{"formula": "BaSrZnBi2", "sg": "Cmc2_1", "case": "cell parameters taken from BaCaZnBi2", "xc": "r2SCAN meta-GGA", "average nearest-neighbor distance [Å]": 3.054, "avg. NN distance at the Sr site (7 neighbors) [Å]": 3.296}
{"formula": "ordered HfS1.5Se0.5", "case": "nanosheet", "xc": "HSE06 hybrid DFT", "average nearest-neighbor distance [Å]": 2.556, "vertical height h between the lowest and highest atoms [Å]": 3.296, "a-axis length [Å]": 3.660, "lattice parameter b [Å]": 12.67, "avg. NN distance at the Hf site (6 neighbors) [Å]": 2.569}